First-principles data

At the derived from a search for surface states (r²SCAN+rVV10) level, sphalerite (ZnS) shows a share of the crystal's semilocal gap that the face keeps of 100 %.
At the r2SCAN level, RuAsTe [P21/c] shows an energy of formation of -0.5 eV per atom.
Experimentally, Pb3Zn3V2TeO14 (P321) has a density of 6.343 g/cm³ (trigonal, X-ray density, X-ray diffraction). At the r2SCAN level, Pb$_{3}$Zn$_{3}$V$_{2}$TeO$_{14}$ [P321] shows a density of 6.30 g/cm³, an energy above competing phases of -18 meV/atom and a cohesive energy of 4.62 eV/atom.
At the PBEsol+U+V level, Ga$_{2}$VO$_{4}$ [Imma] (element: V) shows a mean U by linear response of 6.34 eV, a mean V to the ligands by linear response of 0.83 eV and a d share of the valence-band top by PBEsol+U+V of 75 %.
According to r²SCAN+rVV10, Cu2AlS3 [Cc] (remark: 50% if the elements aren't told apart) has a share of the equilibrium shape on its main form of face of 26 %.
At the r2SCAN level, Na$_{2}$P$_{2}$S$_{6}$ [P2$_{1}$/m] shows a volume of 24 Å³ per atom.
According to the study of doping limits (r²SCAN, against HSE06's band edges), Tl2SrTe2 [R-3m] has a n-type doping limit below the conduction-band bottom of 1.01 eV and a p-type doping limit above the valence-band top of -0.89 eV.
According to r²SCAN+rVV10, KNa2GdBr6 [R3, rhombohedral] has a shear modulus of 7 GPa and a Young's modulus of 18 GPa.
At the r²SCAN+rVV10 level, CdGaON [Pca2$_{1}$] shows a volume of 13 Å³ per atom.
At the r2SCAN level, Zr$_{3}$B$_{4}$ [Immm] shows a volume of 12 Å³ per atom.
At the r²SCAN+rVV10 level, Pb$_{4}$SeS$_{3}$ [R$\bar{3}$m] shows a net moment of 0.0 μB per atom.
At the r2SCAN level, a (20$\bar{1}$)-oriented NiCu$_{4}$Al$_{5}$ surface [C2/m] (NM calculation) shows a surface energy of 1.6 J/m².
According to r2SCAN, a (001)-oriented Ruddlesden-Popper Sr$_{2}$TiO$_{4}$ surface [I4/mmm] (remark: with the H2O split) has an adsorption energy of H2O on a metal or metalloid ion of -1.46 eV and an adsorption energy of CO on a metal or metalloid ion less that of H2O of 1.16 eV.
At the r2SCAN level, SrMg$_{8}$Zn$_{4}$ [I4/mmm] shows a bulk modulus of 46 GPa.
At the r2SCAN level, V$_{5}$Cr [Cmmm] shows a largest atomic moment of 1.11 μB, a magnetisation of 0.18 T, a size of the spin polarisation at Fermi level of 3 % and a lead of parallel spins over the best other order of -13 meV per magnetic atom.
According to r²SCAN+rVV10, BaAg$_{2}$SiS$_{4}$ [I222] has an energy of formation of -1.1 eV per atom.
According to r²SCAN+rVV10, IrMoSb$_{4}$C$_{6}$O$_{6}$F$_{26}$ [P1] (remark: the magnetic order is undecided) has a largest atomic moment of 0.41 μB, a magnetisation of 0.02 T and a lead of parallel spins over the best other order of 0.0 meV per magnetic atom.
According to r2SCAN, Sm3Mg7Ga4 [C2/m] has a shear modulus of 39 GPa and a Young's modulus of 96 GPa.
According to DD-RSH-CAM with spin-orbit coupling, HgBeTe2 [I-42d, tetragonal] has a calculated band gap of 1.8 eV.
According to r2SCAN, a (170)-oriented ZrPdAl$_{2}$ surface [Cmcm] has a surface energy of 1.8 J/m².
At the r2SCAN level, a neutral O vacancy defect in cubic quadruple perovskite LaMn$_{7}$O$_{12}$ shows a change of the net moment by a vacancy of 2 μB.
According to r2SCAN, BaSm$_{2}$FeS$_{5}$ [I4/mcm] (anion: S) has an energy of hydrolysis to H2S of -0.61 eV per H₂O.
When NiSi (Pnma) is measured, the density is 5.86 g/cm³ (B31 (MnP type)). At the revTPSS level, MnP-type NiSi [Pnma] shows a density of 6.17 g/cm³ and a states at Fermi level of 0.24 per eV per atom.
At the PET-MAD level, a (111)-oriented Ni$_{20}$Sn$_{3}$B$_{6}$ surface [Fm$\bar{3}$m] shows an adsorption energy of whole H2O by a learned potential, which relaxed the structures of -0.50 eV.